DFT results

When the metal atom (of those within 4 Å) whose 1s level changes most at interstitial H (charge +1) in amorphous InGaZnO4 (cooled at 3 K/ps) is calculated with r²SCAN ΔSCF (remark: not checked against measurements; a learned potential made the glass; some sites include a lasting rearrangement of the glass), the intersite spread in the chemical shift of the Ga 2p photoelectron binding energy (1σ, restricted to the 8 sites where that atom is Ga) is 0.33 eV and the intersite spread in the chemical shift of the In 3d photoelectron binding energy (1σ, restricted to the 18 sites where that atom is In) is 0.23 eV.